Simulation summary

compound & space group & case & method & degree of anharmonicity σ at 600 K from SCPH with a machine-learned potential corrected to r2SCAN, neglecting zero-point vibrations \\
\hline
CuNi6O12 & C2/m & temperature: 600 & self-consistent phonons (a learned potential corrected by r²SCAN+rVV10, on DFT's structure as the potential relaxed it when warm) & 0.33 \\